{"compound": "WVSi4C6", "space_group": "P3m1", "method": "hybrid DFT (HSE06)", "remark": "doubtful: it includes the strain energy of another functional's geometry", "formation energy from the elements [eV per atom]": 0.04}
{"compound": "InSbSe2", "space_group": "R3m, #160", "method": "rVV10", "formation energy from the elements [eV per atom]": -0.30}
{"compound": "CsK2Cu3C6", "space_group": "C2/m, #12", "method": "vdW-DF", "remark": "doubtful: it includes the strain energy of another functional's geometry", "formation energy from the elements [eV per atom]": 0.08}
{"compound": "AgFeI4", "space_group": "C2, #5", "method": "DFT (r2SCAN)", "remark": "doubtful: it includes the strain energy of another functional's geometry", "formation energy from the elements [eV per atom]": -0.50}
{"compound": "V3Si4Ge2", "space_group": "C2, #5", "method": "hybrid DFT (HSE06)", "remark": "doubtful: it includes the strain energy of another functional's geometry", "formation energy from the elements [eV per atom]": -0.39}
{"compound": "Cd5ZnS2Te4", "space_group": "Cm, #8", "method": "DFT (LDA)", "remark": "doubtful: it includes the strain energy of another functional's geometry", "formation energy from the elements [eV per atom]": -0.39}
{"compound": "In2Al5Sb6As", "space_group": "R3m, #160", "method": "WC", "remark": "doubtful: it includes the strain energy of another functional's geometry", "formation energy from the elements [eV per atom]": -0.13}
{"compound": "MoIr3Al2", "space_group": "P4/mmm", "method": "SCAN", "remark": "doubtful: it includes the strain energy of another functional's geometry", "formation energy from the elements [eV per atom]": -0.90}
{"compound": "Pd5PbSb", "space_group": "P4/mmm, #123", "method": "DFT-PBEsol", "formation energy from the elements [eV per atom]": -0.34}
{"compound": "Sc3Cu2Hg", "space_group": "P4/mmm, #123", "method": "WC", "formation energy from the elements [eV per atom]": -0.46}
{"compound": "ZrRuMnAl", "space_group": "F-43m", "method": "DFT-PBEsol", "formation energy from the elements [eV per atom]": -0.42}
{"compound": "Nb2PtNiCu2Al2", "space_group": "P-4m2, #115", "method": "DFT-PBEsol", "formation energy from the elements [eV per atom]": -0.36}
{"compound": "AlGeTe3", "space_group": "P2_1/m, #11", "method": "DFT-PBEsol", "formation energy from the elements [eV per atom]": -0.16}
{"compound": "ordered Mg0.5Zn0.5Ga2O4", "space_group": "Amm2, #38", "method": "DFT (LDA)", "remark": "doubtful: it includes the strain energy of another functional's geometry", "formation energy from the elements [eV per atom]": -2.17}
{"compound": "W5TaNi2", "space_group": "P-4m2", "method": "OFR2", "remark": "doubtful: it includes the strain energy of another functional's geometry", "formation energy from the elements [eV per atom]": 0.12}
{"compound": "Rb4MoS4", "space_group": "P-43m, #215", "method": "DFT-PBEsol", "formation energy from the elements [eV per atom]": -0.86}
{"compound": "NaNbTe2", "space_group": "P-6m2, #187", "method": "vdW-DF-cx", "formation energy from the elements [eV per atom]": -0.62}
{"compound": "BeZnSnGeP4", "space_group": "Ama2, #40", "method": "PET-MAD-S 1.6 (machine-learned potential)", "formation energy from the elements [eV per atom]": -0.25}
{"compound": "CaNi2GeSi", "space_group": "P4/nmm, #129", "method": "MS1", "formation energy from the elements [eV per atom]": -0.51}
{"compound": "Ti2VSn", "space_group": "P42/mmc", "method": "DFT (r2SCAN)", "formation energy from the elements [eV per atom]": -0.29}
{"compound": "CeAuOS", "space_group": "Cmme", "method": "SevenNet-0 (machine-learned potential)", "formation energy from the elements [eV per atom]": -1.93}
{"compound": "Ag2TiBr6", "space_group": "R-3, #148", "method": "hybrid DFT (HSE06)", "remark": "doubtful: it includes the strain energy of another functional's geometry", "formation energy from the elements [eV per atom]": -0.97}
{"compound": "Ti2RuNiP2", "space_group": "I-42d", "method": "MACE-MPA-0 (machine-learned potential)", "formation energy from the elements [eV per atom]": -0.70}
{"compound": "VWFe4", "space_group": "F-43m, #216", "method": "DFT (r2SCAN)", "formation energy from the elements [eV per atom]": 0.11}
{"compound": "SnCd3STe3", "space_group": "P3m1, #156", "method": "mBEEF", "formation energy from the elements [eV per atom]": -0.46}
{"compound": "HgSiSbAs", "space_group": "I212121", "method": "PET-MAD-S 1.6 (machine-learned potential)", "formation energy from the elements [eV per atom]": 0.05}
{"compound": "Ir3Rh3Pt2Al8", "space_group": "C2/m", "method": "PET-MAD-S 1.6 (machine-learned potential)", "remark": "doubtful: it relaxed to a cell whose proportions differ from the given one's by over 8%", "formation energy from the elements [eV per atom]": -1.08}
{"compound": "Ta3Ru3GeSi2", "space_group": "P-62m, #189", "method": "hybrid DFT (HSE06)", "remark": "doubtful: it includes the strain energy of another functional's geometry", "formation energy from the elements [eV per atom]": -0.69}
{"compound": "CuFeBi", "space_group": "P4/nmm", "method": "DFT (r2SCAN)", "formation energy from the elements [eV per atom]": 0.21}
{"compound": "MnCrB8", "space_group": "P2/m, #10", "method": "DFT-PBEsol", "formation energy from the elements [eV per atom]": -0.34}
{"compound": "VW3Se6Te2", "space_group": "P-6m2, #187", "method": "HSE06+D3(BJ)", "remark": "doubtful: it includes the strain energy of another functional's geometry", "formation energy from the elements [eV per atom]": -0.53}
{"compound": "RuCo2Ni2Si10", "space_group": "R3m, #160", "method": "AM05", "remark": "doubtful: it includes the strain energy of another functional's geometry", "formation energy from the elements [eV per atom]": -0.51}